Calculated properties

At the evGW0 from r²SCAN level, Li2GeS3 (space group Cmc21) shows a minimum vertical QP gap in eigenvalue-only self-consistent GW with fixed W (evGW0) of 4.84 eV.
According to HSE06, Rb3Y2ScSe6 (space group C2/m) has a calculated direct gap Eg^dir of 3.17 eV.
According to phonons alone in r²SCAN, at 300 K, hexagonal WRe3C2 (tungsten rhenium carbide) (space group P-6m2) has an electronic mean free path ℓ at T = 300 K calculated with r²SCAN of 11.6 nm.
At the G0W0 from r²SCAN, with spin-orbit coupling where it matters, at 300 K level, rhombohedral NaSc2PS2 (space group R-3m) shows a DOS mass of electrons mde from G0W0 quasiparticle bands of 1.83 m₀.
At the r2SCAN level, cubic Ra3Bi4O12 (radium bismuth oxide) (space group Im-3m) shows a rigidity modulus of 75 GPa and a modulus of elasticity in tension of 186 GPa.
At the r²SCAN+U level, orthorhombic Cu5ZnPt2O8 (copper zinc platinum oxide) (space group Cmmm) shows a maximum atomic magnetic moment μ_max of 0.68 μ_B, a saturation magnetic polarisation Js of 0.00 T and an energy advantage of parallel spin alignment over the best alternative arrangement of -22 meV per magnetic atom.
According to r²SCAN+rVV10, rhombohedral BiGeTe3 (space group R-3) (temperature: 300) has a κph ∥ c (300 K, BTE, r2SCAN) of 0.74 W m⁻¹ K⁻¹.
According to PBEsol, KBa4Be4V2O6(BO3)4ICl2 (space group P42nm) has a rigidity modulus of 30 GPa and a modulus of elasticity in tension of 74 GPa.
According to r2SCAN, Ge5Te6 (space group Cc) has a calculated density of 5.02 g/cm³, a formation energy with respect to competing phases of 119 meV per atom and a cohesive energy Ec of 2.94 eV per atom.
According to r²SCAN, from the optical spectrum, Zn6ScHfN6 (space group P-3m1) has a Drude plasma energy ħω_p of 2.69 eV.
According to r²SCAN+rVV10, cubic intermetallic TaFeRuIn (space group F-43m) has a rigidity modulus of 79 GPa and a modulus of elasticity in tension of 205 GPa.
At the full matrix elements in PBEsol, on HSE06's bands level, monoclinic AgAlSeS (space group Cc) shows a full-matrix-element hole mobility of 14 cm2/V·s.
According to r²SCAN+U, V6B14O25NI (space group R3) has a formation energy of -2.4 eV per atom.
According to r²SCAN, for the best-conducting or the mean polarisation, orthorhombic intermetallic SrCa2LaIr (space group Cmcm) (remark: above a zero of ε1 at 3.11 eV that is too damped to count) has a lowest plasmon energy ħω_p (highest-conductivity or averaged polarization) of 8.93 eV.
At the r2SCAN level, CaPtSi (space group P213) shows a rigidity modulus of 23 GPa and a modulus of elasticity in tension of 64 GPa.
According to r²SCAN+rVV10, triclinic BaGe2Te5 (space group P1) has a calculated density of 5.53 g/cm³, a formation energy with respect to competing phases of 44 meV per atom and a cohesive energy Ec of 3.39 eV per atom.
At the r2SCAN level, rhombohedral Ca3La6BiP2S6 (space group R-3) shows a volume per atom of 27 Å³/atom.
According to r²SCAN with the gap of HSE06, with independent particles, monoclinic La2PdPtO5 (lanthanum palladium platinum oxide) (space group P2/m) has a thin-film extinction coefficient (k) at λ = 193 nm of 1.00 and a film n at 193 nm of 2.34.
At the phonons alone in PBEsol, at 300 K level, trigonal Sc2Mg12N3 (scandium magnesium nitride) (space group P-3m1) shows an electron mean free path at 300 K of 14.6 nm.
At the r2SCAN level, a (001)-oriented surface of orthorhombic Cr2BeSiB2 (space group Amm2) (NM calculation) shows a surface formation energy of 2.6 J/m2.
According to PBEsol, hexagonal MgSi8C8 (space group P-6m2) has a calculated density of 3.18 g/cm³ and a formation energy with respect to competing phases of 27 meV per atom.
At the anisotropic Eliashberg theory in r²SCAN level, NiZnAs (space group F-43m) (spin-orbit: if heavy) shows a Tc (anisotropic Eliashberg, r2SCAN, any SOC correction included) of 3.2 K.
According to r2SCAN, monoclinic Sr2BiCdO6 (strontium bismuth cadmium oxide) (space group P21/c) has a magnetic moment of 0.1 μB per atom.
At the HSE06+D3 level, trigonal digallium monosulfide (space group P-3m1) shows a formation energy of -0.3 eV per atom.